{"formula": "Mg3SnTe4", "sg": "P4/mmm", "xc": "LDA", "remark": "doubtful: it includes the strain energy of another functional's geometry", "formation energy per atom [eV/atom]": -0.67}
{"formula": "TaNb3C3", "sg": "R3m", "xc": "HSE06", "formation energy per atom [eV/atom]": -0.70}
{"formula": "FeC2N2S2", "sg": "P-1", "xc": "PET-OMat-S (machine-learned potential)", "remark": "doubtful: it includes the strain energy of another functional's geometry", "formation energy per atom [eV/atom]": 0.15}
{"formula": "Pd3HgO6", "sg": "Cmmm", "xc": "PBEsol", "formation energy per atom [eV/atom]": -0.52}